Calculated properties

Task: estimate the rev-vdW-DF2 result for the band of the rock of CH3 bonded to C (mixed with the rock of CH3 bonded to N; rock of CH2 bonded to C and N; the higher in wavenumber of 2 such; one mode per cell) at the reacting site after the step Hf(NEtMe)4 → Hf(NEtMe)3* + NEtMe* on bare Si(100), with buckled dimers (p(2×2)) (1.2 nm² cell) (remark: the product may have lower forms).
Answer: harmonic wavenumber 1191 cm-1

Q: What does DD-PBE0 on HSE06 geometries give for a substitutional germanium impurity at the phosphorus site (GeP) in zinc-blende InP (space group F-43m) (charge 0, spin 1/2, about C1 symmetry, nucleus: In with 3 P at 2.54 to 2.57 Å and 1 Ge at 2.70 Å, 2.7 Å from the atom with the most spin) (remark: sensitive to the k-mesh)?
A: The net spin on the atom (in its Voronoi cell) is 0.092 electrons.

Q: What does DD-PBE0 give for interstitial H in amorphous In-Si-Zn oxide (In:Si:Zn = 3:1:2) (mean over samples) (remark: a learned potential made the glass; not checked against measurements)?
A: The transition level below conduction band (+1/-1, between each charge's most stable site, counting only the hydride at -1) is -0.30 eV.

Q: What does r2SCAN+rVV10 give for a neutral Sb atom on As's site in clean (111)A surface of GaAs with 2×2 reconstruction (1.66 nm² supercell)?
A: The mean length of the Sb atom's bonds to the host (in the second atomic layer (a fourfold site)) is 2.65 Å, the mean length of the Sb atom's bonds to the host (in the second atomic layer (a threefold site)) is 2.62 Å, the mean length of the Sb atom's bonds to the host (in the fourth atomic layer) is 2.61 Å and the mean length of the Sb atom's bonds to the host (in the sixth atomic layer) is 2.58 Å.

Q: What does rev-vdW-DF2 give for Rh(EtCp)(chd) adsorbed on Rh(211) precovered with 7.3 CO per nm² (1.78 nm² cell, chd: 1,3-cyclohexadiene) (remark: this method missed its lab check on clean surfaces)?
A: The adsorption energy (negative if bound) is -2.71 eV.

Q: What does HSE06-D3(BJ) on r2SCAN+rVV10 geometries give for a bilayer of MoSiGeN4 (N-Si-N-Mo-N-Ge-N from the bottom) on WSi2N4 in AbBcBbA CaAbAaC stacking (anion positions in capital letters, lowest plane first, strained to remove the lattice mismatch) (remark: not checked against measurements; sensitive to the layer spacing, which this method didn't relax)?
A: The energy relative to AbBcBbA BcCaCcB stacking is 0.22 meV per unit cell.

Q: What does PBEsol ΔSCF on r2SCAN+rVV10 geometries give for a Sn atom (in C5H14NOSn; bonded to O, C and N, and to 2 O of the surface) of the adsorbed product of the step O-Sn(iPr)(NMe2)2* + H2O → O-Sn(iPr)(NMe2)(OH)* + HNMe2 (earlier: Sn(iPr)(NMe2)3 binds at O-H and loses NMe2 as HNMe2) on a-InGaZnO4 functionalized with OH at 6.9 groups/nm² (surface concentration Γ = 0.86 nm⁻²) (remark: its lab check passed, but had no case like this; one small patch, and a learned potential made the glass; the surface is metastable, as it has a lower form; its calibration, in a metal, may not carry over; the product may have lower forms)?
A: The core-level Sn 3d5/2 binding energy (from the vacuum level of the adsorbate-free surface, calibrated to one measured line) is 490.90 eV.

Q: What does ωB97M-V//ωB97X-D3(BJ) give for the gas-phase oxidative addition RhH(CO)3 + H2S → RhH2(SH)(CO)3?
A: The Eckart tunneling factor at the highest transition state (100 °C) is 1.5, the Eckart tunneling factor at the highest transition state (200 °C) is 1.3, the Eckart tunneling factor at the highest transition state (300 °C) is 1.2 and the Eckart tunneling factor at the highest transition state (400 °C) is 1.1.

Task: estimate the RPBE//rev-vdW-DF2 result for the decomposition of chemisorbed or physisorbed SiH2F to surface-bound SiH2 and F on Co/Si-terminated CoSi2(110).
Answer: activation barrier from the adsorbed reactant 0.91 eV

Q: What does DFT (PBEsol) give for Ar diffusion in bulk Ru (remark: the same calculation in r2SCAN missed its lab check)?
A: The migration barrier of the pair of substitutional Ar and a vacancy on Ru sites is 3.18 eV.

Q: What does DD-PBE0 on HSE06 geometries give for Ga on Si's site next to Sn on Si's site in alpha-quartz SiO2 (space group P3221) (charge 0, spin 1/2, about C1 symmetry, nucleus: Sn with 4 O at 1.89 to 2.00 Å, part of the defect, 2.0 Å from the atom with the most spin) (remark: the isotropic part lacks core polarization)?
A: The isotropic ¹¹⁹Sn hyperfine coupling a is 341 MHz and the axial ¹¹⁹Sn hyperfine coupling b (A∥ = a + 2b) is 14.5 MHz.

Q: What does DD-PBE0 on HSE06 geometries give for a substitutional niobium impurity at the magnesium site (NbMg) in periclase (MgO) (charge 0, spin 3/2, about Oh symmetry, nucleus: Nb with 6 O at 2.21 Å, part of the defect and with the most spin) (remark: transition-metal guests' couplings missed their lab check; the orbital term is left out, and may be large)?
A: The axial ⁹³Nb hyperfine coupling b (A∥ = a + 2b) is 0.00 MHz.

Q: What does ωB97M-V//r2SCAN+rVV10 give for the reaction Sr(PEt3)* + 2 F* → Sr vacancy + SrF2(PEt3)(g) at a top Sr atom (originally bonded to 7 F) on (111) facet of SrF2 (1.29 nm² supercell) (remark: not checked against measurements)?
A: The desorption energy of the etch product is 6.81 eV.

Task: estimate the DFT (r2SCAN) result for iridium interstitial in amorphous La2Hf2O7 (total charge +1, sample mean over the set of cells) (remark: a learned potential made the glass).
Answer: Bader charge of Ir (at the transition state of migration) 0.40 e, net spin moment (at the transition state of migration) 0.0 μB, distance from Ir to its nearest atom (at the transition state of migration) 1.99 Å and strain energy of the glass (at the transition state of migration) 2.54 eV

Task: estimate the r2SCAN+rVV10 on r2SCAN geometries result for the recoil ejection of O from the surface of fluorinated α-Al2O3(0001) with 5.1 terminal F and 5.1 bridging F per nm² (O recoil perpendicular to and away from the surface, site 2.37 Å below the outermost atom, 3 O–Al surface bonds, cell area 1.37 nm², 0 K) (remark: not checked against measurements).
Answer: frozen-atom removal energy (to take neutral O far away with every atom frozen) 10.16 eV

Q: What does r2SCAN+rVV10//rev-vdW-DF2 give for atomic Br adsorbed on Si-terminated TaSi2(10-12) precovered with 15.7 Si per nm² (1.53 nm² cell) (remark: the same calculation in rev-vdW-DF2 missed its lab check on clean surfaces; the surface itself rearranges; the layer rearranges into a lower form than its reference; the layer has a lower arrangement that the search missed; the layer is metastable)?
A: The adsorption energy (negative if bound) is -3.41 eV.

Q: What does r2SCAN+rVV10 give for the reaction O-H* + O-In(acac)2* → (O)2In(acac)* + Hacac (later ligand exchange; following O-H* + In(acac)3 → O-In(acac)2* + Hacac; the grafted In is bonded to one O and one OH of the surface) on OH-covered bixbyite In2O3(111), bridging OH site density 3.4 per nm² (1.78 nm² supercell) (remark: may be largely strain)?
A: The length of the new In-O bond in the product is 2.15 Å.

Task: estimate the DFT (r2SCAN) result for cleavage fracture on (100) planes in PtSi (space group Pnma) (MnP prototype, lattice parameters b < a < c, cut across a 0.81 Å interplanar gap, each side ending in Si) (remark: in r2SCAN the structure is unstable, or nearly so, even before it's strained; another cut of this plane is weaker).
Answer: traction (at a rigid opening of 0.15 Å) 14.9 GPa, traction (at a rigid opening of 0.3 Å) 23.2 GPa, traction (at a rigid opening of 0.45 Å) 26.8 GPa, traction (at a rigid opening of 0.55 Å) 27.3 GPa, traction (at a rigid opening of 0.6 Å) 27.2 GPa and traction (at a rigid opening of 0.8 Å) 24.8 GPa

Task: estimate the DD-PBE0 on HSE06 geometries result for a complex of a substitutional zinc impurity at the aluminum site and a substitutional zirconium impurity at the aluminum site (ZnAl–ZrAl) in wurtzite AlN (charge -1, spin 1/2, about Cs symmetry, nucleus: Al with 4 N at 1.87 to 1.88 Å, 2.95 Å from the atom with the most spin, mean of 2 alike).
Answer: quadrupole coupling eQVzz/h of ²⁷Al 2.60 MHz and net spin on the atom (in its Voronoi cell) 0.018 electrons

Q: What does r2SCAN molecular dynamics give for the Ga recoil in GaSb (space group F-43m) (one simulation of a primary knock-on atom with 4 bonds to antimony, 0 K cell of 144 atoms, launched with 6.31 eV roughly 3° off [-1-1-1] and 68° from head-on toward a bonded neighbor, launch line passing 2.3 Å from the antimony atom 4.5 Å ahead)?
A: The distance of the struck atom from its site (at 5.19 fs) is 0.22 Å, the distance of the struck atom from its site (at 7.91 fs) is 0.33 Å, the distance of the struck atom from its site (at 13.47 fs) is 0.55 Å, the distance of the struck atom from its site (at 19.22 fs) is 0.77 Å, the distance of the struck atom from its site (at 28.25 fs) is 1.11 Å and the distance of the struck atom from its site (at 41.08 fs) is 1.55 Å.

Q: What does DFT (r2SCAN) give for a Ga atom (bonded to 5 O; 3.04 Å from the defect) at an O vacancy (charge +2; the missing O was bonded to 3 Ga; nearest metals Ga at 2.4 Å, Ga at 2.7 Å, Ga at 2.8 Å, Ga at 3.0 Å and Ga at 3.0 Å) in glassy Ga2O3 (remark: such values missed their lab check; a learned potential made the glass)?
A: The quadrupole coupling C_Q of ⁷¹Ga is -17.8 MHz and the field-gradient asymmetry η is 0.40.

Task: estimate the r2SCAN on r2SCAN+rVV10 geometries result for an N atom (in C11H24N3Zr; bonded to 2 C and Zr, and to Hf of the surface) of reacted ZrCp(NMe2)3 (turned into C11H24N3Zr (with H from the slab, on Hf and O)) on hydroxylated m-HfO2(001) slab with 7.6 bridge-bonded OH per nm² of surface (surface concentration Γ = 0.95 nm⁻²) (remark: other products may be lower).
Answer: Bader charge of N (ground state) -1.29 e, Bader charge of N (with the core hole, counting its charge) -1.21 e and adsorbate's gain of Bader electrons with the core hole (which overstates the charge transfer) 0.21

Q: What does r2SCAN+rVV10 give for the reaction Al(HCOO)3* → Al vacancy + Al(HCOO)3(g) at a top Al atom (originally bonded to 6 F) on α-AlF3(01-12) at its sixfold site (1.92 nm² cell) (remark: not checked against measurements; a state may be metastable)?
A: The desorption energy of the etch product is 6.70 eV.

Task: estimate the PBEsol on r2SCAN geometries result for an extra Sr atom in amorphous SiBCN with 8% H (charge 0, mean over cells' lowest sites) (remark: not checked against measurements; the glass is a bond-switching model; the guest binds to a flaw of the glass in some cells; the glass settled further in some cells; this method may prefer other sites).
Answer: solution energy (against bulk Sr) -2.96 eV and solution energy (against a free Sr atom) -4.77 eV